According to HSE, K replacing Al (K<sub>Al</sub>) in Al<sub>8</sub>SbAs<sub>7</sub> in F-43m (ordered alloy, 16e Wyckoff site, 4-fold As coordination, average bond length 2.48 Å) has a minimum K–As interatomic distance in charge state 0 of 2.90 angstrom, a Δr(K) from the lattice site, q = 0 of 0.90 angstrom, a minimum K–As interatomic distance in charge state -1 of 2.84 angstrom, a Δr(K) from the lattice site, q = -1 of 0.63 angstrom, a minimum K–As interatomic distance in charge state -2 of 2.93 angstrom and a Δr(K) from the lattice site, q = -2 of 0.69 angstrom.